Calculated properties

r²SCAN run on trigonal Al₄N₃Sb (P3m1, no. 156), 3 GPa finished: mean atomic volume = 14 Å3/atom
r²SCAN run on monoclinic NaTlSeS₂ (Cc, no. 9) finished: mean atomic volume = 27 Å3/atom